Calculated properties

Task: estimate the result of a mean-field microkinetic model on rev-vdW-DF2 (worse than guessing on published processes) for thermal ALD of Mo5Si3 on Si-terminated Mo5Si3(110) using Mo(N(CH3)2)4 followed by SiH2Cl2 (doses: 10 Pa for 2 s then 100 Pa for 10 s, with 5 s purges) (remark: this model missed its lab check; growth from the precursor alone may be false; the model has no sink for the precursor's carbon, so any that stays limits growth; some by-products' volatility is assumed; no growth of Mo5Si3, with solid C favoured; that may be false, as this functional puts deposition too far uphill).
Answer: net Mo deposition per ALD cycle at 100 °C 0.00 atoms/nm² and net Si deposition per ALD cycle at 100 °C 0.00 atoms/nm²

Q: What does a mean-field microkinetic model on RPBE//rev-vdW-DF2 (worse than guessing on published processes) give for Mo deposition on a Mo(111) substrate by thermal ALD with sequential exposures to (η5-C5H5)2MoH2 and H2 (doses: 10 Pa for 2 s then 100 Pa for 10 s, with 5 s purges) (remark: this model missed its lab check; the precursor already loosens a ligand as it lands; the model has no sink for the precursor's carbon, so any that stays limits growth; no growth of Mo, with solid C favoured; that may be false, as this functional puts deposition too far uphill)?
A: The net Mo deposition per ALD cycle at 100 °C is 0.00 atoms/nm² and the net Mo deposition per ALD cycle at 200 °C is 0.00 atoms/nm².

Task: estimate the result of a mean-field microkinetic model on rev-vdW-DF2 (worse than guessing on published processes) for thermal ALD of MoSi2 on Mo/Si-terminated tetragonal MoSi2(110) from Mo(N(CH3)2)4, then SiH4, then H2 (doses: 10 Pa for 2 s then 100 Pa for 10 s then 100 Pa for 10 s, with 5 s purges) (remark: this model missed its lab check; growth from the precursor alone may be false; the model has no sink for the precursor's carbon, so any that stays limits growth; no growth of MoSi2, with solid Si3N4 favoured; that may be false, as this functional puts deposition too far uphill).
Answer: net Mo deposition per ALD cycle at 100 °C 0.00 atoms/nm², net Si deposition per ALD cycle at 100 °C 0.00 atoms/nm², net Mo deposition per ALD cycle at 200 °C 0.14 atoms/nm² and net Si deposition per ALD cycle at 200 °C 0.29 atoms/nm²